First-principles data

crystal  case  theory  remark  shortest bond from adsorbate C to surface Rh [Å]  shortest bond from adsorbate O to surface Rh [Å]  C-H bond length within the adsorbate [Å]  C-O bond length within the adsorbate [Å]  O-H bond length within the adsorbate [Å]
CH₂OH adsorbed on the MeCp-precovered Rh(211) surface (1.7 MeCp/nm²)  1.78 nm² cell  rev-vdW-DF2  the layer has a lower arrangement that the search missed  2.04  2.29  1.10  1.44  1.00